First-principles data

We ran HSE06 on r2SCAN geometries on an O atom (bonded to 1 Ga and 2 Zn; to 2 Ga and 1 Zn without the defect; 2.40 Å from the defect) at an O vacancy (charge +2; the missing O was bonded to 1 In, 1 Ga and 2 Zn; nearest metals Zn at 2.2 Å, Zn at 2.4 Å, In at 2.4 Å, Ga at 3.0 Å and In at 3.6 Å) in non-crystalline InGaZnO4 (remark: such values missed their lab check; a learned potential made the glass; includes a lasting rearrangement of the glass) and found that its ¹⁷O quadrupolar coupling constant C_Q is 5.66 MHz.